Within PBEsol on HSE06 geometries, Nb on Zr's site next to interstitial F in monoclinic ZrO2 (space group P21/c) (charge +1, spin 1/2, about C1 symmetry, nucleus: Zr with 7 O at 2.07 to 2.26 Å, 2.2 Å from the atom with the most spin) (remark: a lower, rearranged state exists; the isotropic part lacks core polarization) is found to have an axial hyperfine parameter b of ⁹¹Zr (defined by A∥ = a + 2b) of 0.48 MHz.